According to a learned potential, on slabs that it relaxed and DFT didn't, Zn₂SnGeAs₄ (I-4, No. 82) (face: (0 0 1)) has a mean surface energy of the equilibrium shape, from slabs that a learned potential relaxed and DFT didn't of 0.89 J/m², a share of the equilibrium shape on its main form of face, from slabs that a learned potential relaxed and DFT didn't of 32 %, a flatness of the equilibrium shape, from slabs that a learned potential relaxed and DFT didn't of 1, an elongation of the equilibrium shape, from slabs that a learned potential relaxed and DFT didn't of 1.06, a sphericity of the equilibrium shape, from slabs that a learned potential relaxed and DFT didn't of 0.96 and a share of the equilibrium shape on {001}, from slabs that a learned potential relaxed and DFT didn't of 1 %. At the a learned potential, on slabs that it relaxed and DFT didn't level, Mn₇F₁₆ (C2/m, No. 12) shows a mean surface energy of the equilibrium shape, from slabs that a learned potential relaxed and DFT didn't of 0.40 J/m², a share of the equilibrium shape on its main form of face, from slabs that a learned potential relaxed and DFT didn't of 50 %, a flatness of the equilibrium shape, from slabs that a learned potential relaxed and DFT didn't of 2.32, an elongation of the equilibrium shape, from slabs that a learned potential relaxed and DFT didn't of 1.15 and a sphericity of the equilibrium shape, from slabs that a learned potential relaxed and DFT didn't of 0.80. According to a learned potential, on slabs that it relaxed and DFT didn't, AuSn2 (Pbca) has a mean surface energy of the equilibrium shape, from slabs that a learned potential relaxed and DFT didn't of 0.913 J/m², a share of the equilibrium shape on its main form of face, from slabs that a learned potential relaxed and DFT didn't of 17 %, a flatness of the equilibrium shape, from slabs that a learned potential relaxed and DFT didn't of 1.11, an elongation of the equilibrium shape, from slabs that a learned potential relaxed and DFT didn't of 1.03 and a sphericity of the equilibrium shape, from slabs that a learned potential relaxed and DFT didn't of 0.97. At the a learned potential, on slabs that it relaxed and DFT didn't level, Ag₃ZnF₆ (P2₁/c, No. 14) shows a mean surface energy of the equilibrium shape, from slabs that a learned potential relaxed and DFT didn't of 0.48 J/m², a share of the equilibrium shape on its main form of face, from slabs that a learned potential relaxed and DFT didn't of 39 %, a flatness of the equilibrium shape, from slabs that a learned potential relaxed and DFT didn't of 1.24, an elongation of the equilibrium shape, from slabs that a learned potential relaxed and DFT didn't of 1.084 and a sphericity of the equilibrium shape, from slabs that a learned potential relaxed and DFT didn't of 0.93. According to a learned potential, on slabs that it relaxed and DFT didn't, Sr₃Ni₂Ga₉ (Immm, No. 71) has a mean surface energy of the equilibrium shape, from slabs that a learned potential relaxed and DFT didn't of 0.98 J/m², a share of the equilibrium shape on its main form of face, from slabs that a learned potential relaxed and DFT didn't of 18 %, a flatness of the equilibrium shape, from slabs that a learned potential relaxed and DFT didn't of 1.1, an elongation of the equilibrium shape, from slabs that a learned potential relaxed and DFT didn't of 1.06 and a sphericity of the equilibrium shape, from slabs that a learned potential relaxed and DFT didn't of 0.97. According to a learned potential, on slabs that it relaxed and DFT didn't, La2Co2Ag (Cmmm) has a mean surface energy of the equilibrium shape, from slabs that a learned potential relaxed and DFT didn't of 1.18 J/m², a share of the equilibrium shape on its main form of face, from slabs that a learned potential relaxed and DFT didn't of 16 %, a flatness of the equilibrium shape, from slabs that a learned potential relaxed and DFT didn't of 1.277, an elongation of the equilibrium shape, from slabs that a learned potential relaxed and DFT didn't of 1.02 and a sphericity of the equilibrium shape, from slabs that a learned potential relaxed and DFT didn't of 0.96. At the a learned potential, on slabs that it relaxed and DFT didn't level, RbGe3As3 (Pnma) shows a mean surface energy of the equilibrium shape, from slabs that a learned potential relaxed and DFT didn't of 0.53 J/m², a share of the equilibrium shape on its main form of face, from slabs that a learned potential relaxed and DFT didn't of 33 %, a flatness of the equilibrium shape, from slabs that a learned potential relaxed and DFT didn't of 1.72, an elongation of the equilibrium shape, from slabs that a learned potential relaxed and DFT didn't of 1.01 and a sphericity of the equilibrium shape, from slabs that a learned potential relaxed and DFT didn't of 0.88. According to a learned potential, on slabs that it relaxed and DFT didn't, HfGeO₄ (I4₁/amd, No. 141) (face: (2 1 3)) has a mean surface energy of the equilibrium shape, from slabs that a learned potential relaxed and DFT didn't of 1.43 J/m², a share of the equilibrium shape on its main form of face, from slabs that a learned potential relaxed and DFT didn't of 52 %, a flatness of the equilibrium shape, from slabs that a learned potential relaxed and DFT didn't of 1, an elongation of the equilibrium shape, from slabs that a learned potential relaxed and DFT didn't of 1.46, a sphericity of the equilibrium shape, from slabs that a learned potential relaxed and DFT didn't of 0.89 and a share of the equilibrium shape on {213}, from slabs that a learned potential relaxed and DFT didn't of 0.00 %. According to a learned potential, on slabs that it relaxed and DFT didn't, CaNiSi2O6 (C2/c) has a mean surface energy of the equilibrium shape, from slabs that a learned potential relaxed and DFT didn't of 1.26 J/m², a share of the equilibrium shape on its main form of face, from slabs that a learned potential relaxed and DFT didn't of 38 %, a flatness of the equilibrium shape, from slabs that a learned potential relaxed and DFT didn't of 1.18, an elongation of the equilibrium shape, from slabs that a learned potential relaxed and DFT didn't of 1.082 and a sphericity of the equilibrium shape, from slabs that a learned potential relaxed and DFT didn't of 0.92. At the a learned potential, on slabs that it relaxed and DFT didn't level, Cu₂HgGeTe₂Se₂ (C2, No. 5) shows a mean surface energy of the equilibrium shape, from slabs that a learned potential relaxed and DFT didn't of 0.48 J/m², a share of the equilibrium shape on its main form of face, from slabs that a learned potential relaxed and DFT didn't of 23 %, a flatness of the equilibrium shape, from slabs that a learned potential relaxed and DFT didn't of 1.22, an elongation of the equilibrium shape, from slabs that a learned potential relaxed and DFT didn't of 1.01 and a sphericity of the equilibrium shape, from slabs that a learned potential relaxed and DFT didn't of 0.94. According to a learned potential, on slabs that it relaxed and DFT didn't, Sc₅Sb₃ (Pnma, No. 62) has a mean surface energy of the equilibrium shape, from slabs that a learned potential relaxed and DFT didn't of 1.258 J/m², a share of the equilibrium shape on its main form of face, from slabs that a learned potential relaxed and DFT didn't of 22 %, a flatness of the equilibrium shape, from slabs that a learned potential relaxed and DFT didn't of 1.03, an elongation of the equilibrium shape, from slabs that a learned potential relaxed and DFT didn't of 1.02 and a sphericity of the equilibrium shape, from slabs that a learned potential relaxed and DFT didn't of 0.97. According to a learned potential, on slabs that it relaxed and DFT didn't, As₂Te₃O₁₁ (P-1, No. 2) has a mean surface energy of the equilibrium shape, from slabs that a learned potential relaxed and DFT didn't of 0.33 J/m², a share of the equilibrium shape on its main form of face, from slabs that a learned potential relaxed and DFT didn't of 56 %, a flatness of the equilibrium shape, from slabs that a learned potential relaxed and DFT didn't of 3.1, an elongation of the equilibrium shape, from slabs that a learned potential relaxed and DFT didn't of 1.4 and a sphericity of the equilibrium shape, from slabs that a learned potential relaxed and DFT didn't of 0.68. According to a learned potential, on slabs that it relaxed and DFT didn't, V₂B₃ (Cmcm, No. 63) has a mean surface energy of the equilibrium shape, from slabs that a learned potential relaxed and DFT didn't of 3.36 J/m², a share of the equilibrium shape on its main form of face, from slabs that a learned potential relaxed and DFT didn't of 57 %, a flatness of the equilibrium shape, from slabs that a learned potential relaxed and DFT didn't of 1.07, an elongation of the equilibrium shape, from slabs that a learned potential relaxed and DFT didn't of 1.05 and a sphericity of the equilibrium shape, from slabs that a learned potential relaxed and DFT didn't of 0.92. At the a learned potential, on slabs that it relaxed and DFT didn't level, WC-type HfS shows a mean surface energy of the equilibrium shape, from slabs that a learned potential relaxed and DFT didn't of 1.996 J/m², a share of the equilibrium shape on its main form of face, from slabs that a learned potential relaxed and DFT didn't of 35 %, a flatness of the equilibrium shape, from slabs that a learned potential relaxed and DFT didn't of 1.03, an elongation of the equilibrium shape, from slabs that a learned potential relaxed and DFT didn't of 1 and a sphericity of the equilibrium shape, from slabs that a learned potential relaxed and DFT didn't of 0.96. At the a learned potential, on slabs that it relaxed and DFT didn't level, Ca₂Ni₃O₈ (C2/m, No. 12) (face: (1 0 0)) shows a mean surface energy of the equilibrium shape, from slabs that a learned potential relaxed and DFT didn't of 1.29 J/m², a share of the equilibrium shape on its main form of face, from slabs that a learned potential relaxed and DFT didn't of 32 %, a flatness of the equilibrium shape, from slabs that a learned potential relaxed and DFT didn't of 1.03, an elongation of the equilibrium shape, from slabs that a learned potential relaxed and DFT didn't of 1.22, a sphericity of the equilibrium shape, from slabs that a learned potential relaxed and DFT didn't of 0.93 and a share of the equilibrium shape on {100}, from slabs that a learned potential relaxed and DFT didn't of 7 %. According to a learned potential, on slabs that it relaxed and DFT didn't, InSn₂S₄ (P2₁/m, No. 11) has a mean surface energy of the equilibrium shape, from slabs that a learned potential relaxed and DFT didn't of 0.42 J/m², a share of the equilibrium shape on its main form of face, from slabs that a learned potential relaxed and DFT didn't of 27 %, a flatness of the equilibrium shape, from slabs that a learned potential relaxed and DFT didn't of 1.183, an elongation of the equilibrium shape, from slabs that a learned potential relaxed and DFT didn't of 1.16 and a sphericity of the equilibrium shape, from slabs that a learned potential relaxed and DFT didn't of 0.92.